formula, space group, functional, enthalpy of formation [eV per atom]
LaScC, "Pmmn, No. 59", r²SCAN+rVV10, -0.40